[DFT (PBEsol)] monoclinic CaPbCdO2Cl2 in Cm, monoclinic: formation energy = -1.7 eV per atom
[DFT (PBEsol)] tetragonal intermetallic Lu10CuAu in I4/mmm, tetragonal, +2.4% axial strain along [001] at fixed cross-section: density of states within about 0.4 eV of the Fermi level = 1.259 states/eV per atom, energy relative to the unstrained cell = 3.414 meV/atom, uniaxial stress, positive in tension = 1.866 GPa
[PET-OMAD-S (machine-learned potential)] ZnInSn in P4/nmm, on the lattice of ZnInGa (remark: without LO-TO splitting): highest zone-center phonon frequency = 215 cm⁻¹
[r2SCAN meta-GGA] cubic intermetallic NbCo2Zn in Fm-3m, cubic, under biaxial strain of +2.4% in the (001) plane: density of states within about 0.2 eV of the Fermi level = 0.491 states/eV per atom, mean Fermi velocity = 2.705 10⁵ m/s, spin polarisation near the Fermi level = 64.61 %, largest spin moment on one atom = 0.793 μB, energy relative to the unstrained cell = 10.37 meV/atom, mean in-plane stress, positive in tension = 5.174 GPa
[HSE06 hybrid DFT] tetragonal molybdenum silicide (Mo2Si) in I4/mcm, tetragonal, under +1.8% shear between [100] and [001]: lowest optical phonon at the zone centre (negative if imaginary) = 131.1 cm⁻¹
[r2SCAN meta-GGA] monoclinic cesium rubidium indium iodide (Cs2RbInI4) in P2/m, monoclinic (remark: doubtful): mean electron effective mass = 0.58 electron masses
[WC] hexagonal La2O3, uniaxial strain ∥ [1-100]: +0.75%: energy relative to the unstrained cell = 0.318 meV/atom, uniaxial stress, positive in tension = 0.830 GPa
[r2SCAN meta-GGA] tetragonal ordered In0.4Al0.6P in I-4m2, tetragonal: mean electron effective mass = 0.38 electron masses
[HSE06 hybrid DFT] hexagonal barium strontium chloride (Ba2SrCl6) in P-62m, hexagonal: calculated band gap = 5.6 eV
[r2SCAN meta-GGA] tetragonal beryllium silver titanium selenide (BeAg2TiSe4) in I-42m, tetragonal: lowest optical phonon at the zone centre (negative if imaginary) = 45.20 cm⁻¹
[HSE06 hybrid DFT] monoclinic Ca2Ge2PAs3 in C2, monoclinic: calculated smallest direct gap = 1.705 eV, hole mass (harmonic mean over directions) = 0.286 m_e
[MEAM (force field)] L12 MnNi3, +1.6% biaxial strain parallel to (001), zero out-of-plane strain: energy relative to the unstrained cell = 6.557 meV/atom, mean in-plane stress, positive in tension = 5.591 GPa
[r2SCAN meta-GGA] monoclinic vanadium antimonide (VSb4) in C2/c, monoclinic (remark: doubtful: it relaxed to a cell whose proportions differ from the given one's by over 8%): density of states within about 0.2 eV of the Fermi level = 0.178 states/eV per atom, spin polarisation near the Fermi level = 29.15 %, largest spin moment on one atom = 2.520 μB
[HSE06 hybrid DFT] orthorhombic intermetallic WNi2 in Immm, orthorhombic (remark: without LO-TO splitting): highest zone-center phonon frequency = 273 cm⁻¹
[PET-MAD-S 1.6 (machine-learned potential)] rhombohedral RbCa2O6At in R-3, rhombohedral: bulk modulus = 58 GPa
[AM05] tetragonal ordered Ta0.5Nb2.5Si in P-4m2, tetragonal: formation energy = -0.4 eV per atom
[r2SCAN meta-GGA] tetragonal intermetallic Au5Cu in P4/mmm, tetragonal: volume = 17 Å³ per atom
[optB88-vdW] tetragonal intermetallic Sc2Ag3 in I4/mmm, tetragonal, under 10 GPa pressure: density of states within about 0.2 eV of the Fermi level = 0.681 states/eV per atom
[AM05] Ti4LiAg in P4/mmm: formation energy = 0.0 eV per atom
[r2SCAN meta-GGA] rhombohedral Pb4SSe2Te in R3m, rhombohedral (remark: doubtful): mean electron effective mass = 0.16 electron masses
[PET-MAD-S 1.6 (machine-learned potential)] BaCaLi2Zn2 in P-3m1: bulk modulus = 24 GPa
[PBEsol0] tetragonal ordered GaP0.8Sb0.2 in I-4, tetragonal: calculated smallest direct gap = 2.805 eV
[HSE06 hybrid DFT] orthorhombic titanium silicide (Ti5Si) in Cmmm, orthorhombic: lowest optical phonon at the zone centre (negative if imaginary) = 118.9 cm⁻¹
[r²SCAN+D3(BJ)] trigonal titanium tin selenide (TiSnSe4) in P-3m1, trigonal: formation energy = -0.8 eV per atom